{"compound": "free-standing (101) slab of tetragonal (P42/nmc) Hf0.5Zr0.5O2 with 6 cation layers", "system": "indexed on a 3.6 × 3.6 × 5.2 Å cell, Hf and Zr in alternate planes, bare, 2 Ga for Hf and 1 O vacancy per 45 Å² cell, dopants in the second cation layer", "method": "r2SCAN on r2SCAN+rVV10 geometries", "remark": "the same calculation in r2SCAN+rVV10 missed its lab check; the doped film is only metastable; the doped film is only metastable with the dopants in the middle", "segregation energy of Ga from the film's middle, negative if favorable [eV per Ga]": -0.371}